Q: What does r²SCAN+rVV10 give for a surface O atom (bonded to 6 La; 2.0 Å below the adsorbate-free surface's top heavy atom) beside the adsorbed product of the step MoO2Cl2 → MoO2Cl* + Cl* on pristine (0001) facet of hexagonal-phase La2O3 (surface coverage 0.83 nm⁻²) (remark: the product may have lower forms)?
A: The shortest O–La bond is 2.58 Å and the maximum bond distance r_max(O–La) is 2.93 Å.